Formula	Symmetry	Case	Method	Remark	Result
clean m-HfO2(-111)	-	F atom (in F5W; bonded to W; F-W 1.84 Å) of reacted WF6 (split into F5W (on Hf and O) and F (on Hf)), adsorption density 0.76 nm⁻²	PBEsol ΔSCF on r2SCAN+rVV10 geometries	its lab check passed, but had no case like this; other products may be lower	F 1s binding energy (referenced to the vacuum level of the adsorbate-free surface, calibrated to one measured line) 690.06 eV
amorphous InGaZnO4	-	O atom (bonded to 2 In and 1 Ga; 3.97 Å from the defect) at interstitial H (charge -1; as H on metal; nearest metals Zn at 1.7 Å, In at 1.8 Å, Zn at 2.8 Å, In at 2.8 Å and Ga at 2.9 Å)	r2SCAN	not checked against measurements; a learned potential made the glass; usually not the lowest form at this charge; without the cell's charged background, about 0.2 eV higher per unit of positive charge; with the core hole its sign may differ	O 1s binding energy shift in the initial-state approximation, relative to the O mean in the pristine film -0.18 eV; O 1s binding energy shift in the initial-state approximation, relative to the same atom without the defect -0.08 eV
amorphous phase of In-Ga-Zn-O with 1:1:2 cation stoichiometry	-	O atom (neighbours Zn at 1.83 Å (which has 3 O), Ga at 1.85 Å (4 O), Zn at 1.95 Å (5 O); 3.45 Å from the defect) at an O vacancy holding one H (charge -1; as H on metal; the missing O was bonded to 1 Ga and 2 Zn; nearest metals Ga at 1.8 Å, Zn at 2.0 Å, Zn at 2.6 Å, Zn at 3.2 Å and Zn at 3.7 Å)	HSE06 on r2SCAN geometries	such values missed their lab check; a learned potential made the glass; it may ionize in a larger cell; metals trap two of the electrons, and in HSE06 such forms are almost never as stable as charge +1; includes a lasting rearrangement of the glass	¹⁷O C_Q 4.70 MHz; η (EFG) 0.49
the reaction WO(C2H4)F3* → WOF3* + C2H4* on W(110)	-	-	optB88-vdW//rev-vdW-DF2	this method puts whole depositions too far uphill	reaction energy with each species adsorbed separately -0.79 eV
methylated amorphous SiO2 with 2.8 Si-CH3/nm² and 1.4 OH/nm² (model of SiOCH)	-	(cyclopentadienyl)trimethoxohafnium adsorbed, 1.45 nm² supercell	transition-state theory on optB88-vdW//r2SCAN+rVV10	not checked against measurements; one patch of a glass that a learned potential made; the slab may have a lower form	Arrhenius activation energy of molecular desorption at 250 °C 1.10 eV; log10 of the rate constant for non-dissociative desorption in s⁻¹ at 150 °C 8.6; log10 of the rate constant for non-dissociative desorption in s⁻¹ at 250 °C 11.1; log10 of the rate constant for non-dissociative desorption in s⁻¹ at 350 °C 12.8
β-Si3N4(0001) with 6.0 OH and 6.0 NH per nm²	-	etch step (*N)2(*NH)Si(OH) + HF(g) → (*N)2SiF(OH)···*NH2 (HF adding across the Si-N back bond (to *NH)), 1.50 nm² cell	transition-state theory on HSE06-D3(BJ)//r2SCAN+rVV10	r2SCAN+rVV10 missed its lab check on barriers; the surface is metastable, as it has a lower form	log10 reaction rate (s⁻¹ per free site, from gas, 1 Torr, 25 °C) -11.0; log10 reaction rate (s⁻¹ per free site, from gas, 1 Torr, 250 °C) -5.3; log10 reaction rate (s⁻¹ per free site, from gas, 1 Torr, 600 °C) -2.2; log10 k (k in s⁻¹, reaction from the adsorbed state, 25 °C) -9.1; log10 k (k in s⁻¹, reaction from the adsorbed state, 250 °C) 0.1; log10 k (k in s⁻¹, reaction from the adsorbed state, 600 °C) 5.0
bare Ru(0001)	-	tetrakis(dimethylamido)hafnium adsorbed on a full inhibitor layer of butylamine (bound by BuNH2 → C4H10N* + ½ H2; 2.5 per nm²), 1.57 nm² cell	optB88-vdW//r2SCAN+rVV10	not checked against measurements	molecular adsorption energy (negative if bound) -1.22 eV
porous carbon-doped oxide (SiCOH) with a methyl-to-silicon ratio of 2:3 (Si27C18O45H54 supercell)	-	reaction Si-CH3 + HF → Si-F + CH4 of one molecule with one Si-CH3 bond, one typical bond, r = 1.83 Å, θ(Si–C–X) = 110°/110°/112°, nearest neighbors of attacked Si: 3 O and 1 C, of leaving C: 3 H and 1 Si	r2SCAN+rVV10	not checked against measurements; the glass is a bond-switching model	energy of the molecular precursor state relative to the gas-phase molecule plus the empty glass -0.44 eV
amorphous In2O3	-	O atom (neighbours In at 2.08 Å (which has 5 O), In at 2.18 Å (6 O), In at 2.20 Å (5 O)), defect-free, quenched sample 1, 1 eV broadening, energy scale calibrated to ZnO's measured peak	LAK with a full core hole on r2SCAN geometries	not checked against measurements; a learned potential made the glass	maximum cross-section σ_max of the 1st of 2 O K-edge absorption peaks 1.08 Mb; O K-edge absorption cross section at the 2nd of 2 peaks 0.56 Mb
gas-phase ion-pair formation e⁻ + PCl2(NEtMe) → PCl2⁻ + NEtMe⁺ (rearranged) + e⁻	-	-	PBE0-D3(BJ)//ωB97X-D3(BJ)	not checked against measurements	thermodynamic threshold energy at 0 K 6.74 eV
Hf(NEt2)4 adsorbed on Si(100)-(2×1), with one H on each dimer atom	-	coverage 0.42 × 10¹⁴ cm⁻², molecular state	r2SCAN+rVV10	-	adsorption-induced deformation energy of the surface 0.01 eV; adsorbate strain energy (distortion/interaction analysis) 0.08 eV; interaction energy of the strained adsorbate and surface in the distortion/interaction analysis -0.85 eV; nonlocal correlation contribution to the adsorption energy (dispersion) -0.66 eV
isolated system of one neutral neon atom and one neutral zinc atom	-	lowest electronic state found, classical scattering, repulsive part of the potential, Zn projectile on a stationary Ne target, lab-frame energy	scalar-relativistic r2SCAN	not checked against measurements	nuclear stopping cross section per target atom at a projectile energy of 424 eV 408 eV Å²; nuclear stopping cross section per target atom at a projectile energy of 1272 eV 706 eV Å²; nuclear stopping cross section per target atom at a projectile energy of 4240 eV 1100 eV Å²; nuclear stopping cross section per target atom at a projectile energy of 12720 eV 1510 eV Å²
Cu	Fm-3m	solute Al on the (111) surface, unreconstructed, with the B step (close-packed, with a triangular microfacet), on the vicinal (332) surface with terraces 11.7 Å wide, one Al per 7.6 Å of step, with Al in place of a top-layer Cu atom in the terrace's middle	PBEsol	-	Δz above the unrelaxed top layer of the terrace 0.11 angstrom; shortest aluminum-copper distance 2.51 angstrom
slab model of the tetragonal ZrO2 (112) surface (P42/nmc, free-standing, 8 cation layers)	-	both surfaces with 2 × (2 F in place of one O) per 37 Å² cell each, indexed to a 3.6 Å × 3.6 Å × 5.2 Å cell	r2SCAN+rVV10	not checked against measurements	bond length averaged over cation layer 1 as counted from each of the two surfaces 2.029 angstrom; bond length averaged over cation layer 2 as counted from each of the two surfaces 2.151 angstrom; bond length averaged over cation layer 3 as counted from each of the two surfaces 2.133 angstrom; bond length averaged over cation layer 4 as counted from each of the two surfaces 2.143 angstrom
amorphous Ga2O3	-	O atom (bonded to 3 Ga; 3.85 Å from the defect) at an O vacancy (charge +2; the missing O was bonded to 4 Ga; nearest metals Ga at 1.9 Å, Ga at 2.1 Å, Ga at 2.4 Å, Ga at 2.6 Å and Ga at 3.1 Å)	HSE06 on r2SCAN geometries	such values missed their lab check; a learned potential made the glass	¹⁷O C_Q 7.07 MHz
alpha-aluminium oxide	-	Al-site vacancy (V(Al)), total magnetic moment 3 μB for q = +2 and 2 μB for q = +1	HSE06	the same atoms are lower as another defect; such values missed their lab check	reorganisation energy λ for q = +2, starting at the q = +1 equilibrium geometry 1.15 eV; SHR in charge state +2, from the geometry of charge state +1 17; effective mode energy in charge state +2, one-dimensional +2/+1 configuration coordinate 57 meV; reorganisation energy λ for q = +1, starting at the q = +2 equilibrium geometry 1.32 eV; SHR in charge state +1, from the geometry of charge state +2 18; effective mode energy in charge state +1, one-dimensional +2/+1 configuration coordinate 64 meV